DFT results

| compound | system | functional | remark | result |
|---|---|---|---|---|
| near-interfacial oxygen vacancy in the HfO2/GaN(0001) system | 0.8 Å into amorphous HfO2 from interface 1 (Ga face, (0001), of GaN), site bonded to 1 Ga + 2 Hf | HSE | one site in one model; a metastable level; includes a wider rearrangement of the stack; not converged with the cell's size; a lower structure may be missing; this method missed its lab check; includes rebonding | vertical level above valence band of GaN (charge +2 to +1) 3.48 eV; relaxation energy after the vertical transition (charge +2 to +1) 1.46 eV; vertical level above valence band of GaN (charge +1 to +2) 0.63 eV; relaxation energy after the vertical transition (charge +1 to +2) 1.39 eV; mass-weighted displacement ΔQ between the charge states (+2/+1) 12.5 amu^½ Å |
| H_i near the Si3N4/GaN interfaces (polar faces of GaN) | 3.7 Å into GaN, measured from its Ga-face (0001) junction with Si3N4 (interface 1), N coordination 1 at defect charge +1, Ga coordination 2 at defect charge -1 | HSE | one site in one model; one charge is only metastable; the H stays a proton, with its electrons on the stack's own atoms; this method missed its lab check; includes rebonding | vertical level above valence band of GaN (charge 0 to +1) 2.27 eV; relaxation energy after the vertical transition (charge 0 to +1) 1.00 eV; mass-weighted displacement ΔQ between the charge states (+1/0) 2.6 amu^½ Å |
| interstitial O near the interface of Al2O3 on GaN(0001) | 3.8 Å into the amorphous Al2O3 from interface 1, the Ga face, (0001), of GaN against Al2O3, bonded to 2 Al + 1 O at charge 0, bonded to 3 Al at charge -2 | HSE | one site in one model; a metastable level; this method missed its lab check; includes rebonding | vertical level above valence band of GaN (charge -1 to -2) 3.37 eV; relaxation energy after the vertical transition (charge -1 to -2) 2.68 eV; mass-weighted displacement ΔQ between the charge states (-1/-2) 7.4 amu^½ Å |
| V_N near the Al0.5Ga0.5N/GaN(0001) interface, with the Al0.5Ga0.5N pseudomorphic | depth 1.6 Å in GaN, interface 1 = Ga-polar (0001) GaN meeting Al0.5Ga0.5N, 4 Ga nearest neighbours | HSE | one site in one model; a metastable level; this method missed its lab check | vertical level above valence band of GaN (charge +2 to +1) 1.35 eV; relaxation energy after the vertical transition (charge +2 to +1) 0.95 eV; mass-weighted displacement ΔQ between the charge states (+2/+1) 3.6 amu^½ Å |
| Ga vacancy point defect near the junction of GaN(0001) and Al0.25Ga0.75N lattice-coherent with it in the plane | depth 1.6 Å in GaN, interface 2 = N-polar (000-1) GaN meeting Al0.25Ga0.75N, 4 N nearest neighbours | HSE | one site in one model; a metastable level; a broken-symmetry spin state; this method missed its lab check | vertical level above valence band of GaN (charge +1 to 0) 1.07 eV; relaxation energy after the vertical transition (charge +1 to 0) 0.36 eV; vertical level above valence band of GaN (charge 0 to +1) 0.36 eV; relaxation energy after the vertical transition (charge 0 to +1) 0.35 eV; mass-weighted displacement ΔQ between the charge states (+1/0) 1.5 amu^½ Å |
| interstitial O near the interface of Al2SiO5 on GaN(0001) | 0.4 Å into the amorphous Al2SiO5 from interface 2, the N face, (000-1), of GaN against Al2SiO5, bonded to 1 H + 1 N at charge 0, bonded to 2 Al at charge -2 | HSE | one site in one model; a metastable level; includes a wider rearrangement of the stack; the defect moves or rebonds away from this site; this method missed its lab check; includes rebonding | vertical level above valence band of GaN (charge -1 to -2) 2.20 eV; relaxation energy after the vertical transition (charge -1 to -2) 1.66 eV; mass-weighted displacement ΔQ between the charge states (-1/-2) 4.9 amu^½ Å |
| vacancy on the Ga site near the interface of SiO2 and GaN (1-100) | in the GaN, 0.6 Å away from interface 2, site bonded to 3 nitrogen and 1 oxygen atoms | HSE | one site in one model; a metastable level; a nearby site is lower; a lower state of another sort isn't counted; not converged with the cell's size; this method missed its lab check | vertical level above valence band of GaN (charge -2 to -3) 3.49 eV; relaxation energy after the vertical transition (charge -2 to -3) 0.78 eV; vertical level above valence band of GaN (charge -3 to -2) 2.04 eV; relaxation energy after the vertical transition (charge -3 to -2) 0.67 eV; mass-weighted displacement ΔQ between the charge states (-2/-3) 2.2 amu^½ Å |